Computed values

formula	symmetry	case	functional	result
SbPSe3	R3m	start: r²SCAN	GW (G0W0 from r2SCAN)	calculated bandgap energy 0.70 eV
Ba2Mn2SbAsF2	P4/nmm	-	HSE06	calculated bandgap energy 1.50 eV
Mg2Cd	I4/mmm	-	r²SCAN	mass per unit volume 4.13 g/cm3; decomposition energy (negative if stable) 37 meV per atom; atomization energy per atom 1.55 eV/atom; DOS at EF 0.33 per eV per atom
AuScSe2	R-3m	-	HSE06	calculated direct gap Eg^dir 2.22 eV